First-principles data

Within PBE+D3(BJ), fcc Ag (remark: doubtful) is found to have a density of states within about 0.4 eV of the Fermi level of 0.264 states/eV per atom.
An As-on-S substitution (AsS) in Cu₂SrS₂ (I4/mmm) (substitution level 1/10) was studied in PBEsol+D3(BJ) (remark: doubtful: it includes the strain energy of another functional's geometry), where its substitution energy equals 2.01 eV.